First-principles data

With HSE06, we obtain for KAlPo₂ (I4/mcm, No. 140) a computed minimum direct band gap of 2.02 eV.
Calculations on Rb₃TeO₄F (P4̄3m, No. 215) with HSE06 yield a computed band-gap energy of 5.10 eV.
Calculations on CsNdHgSe₃ (Cmcm, No. 63) with HSE06 (remark: 4f levels left out) yield a computed band-gap energy of 2.26 eV.
Calculations on tetragonal HfO₂ with Boltzmann equation in PBEsol yield a mean κL at 300 K (BTE, PBEsol) of 4.14 W/(m·K). In the lab, HfO2 (phase not stated) shows a thermal conductivity of 1.14 W/(m K) (298 to 698 K).